{"compound": "Ru4RhAl5", "space_group": "#123", "system": "(1 0 1) facet, film thickness 8.7 Å", "method": "DFT-r2SCAN", "mean nearest-neighbour distance [Å]": 2.510, "slab thickness between the outermost nuclei [Å]": 7.952, "separation of the closest pair of atoms [Å]": 2.456}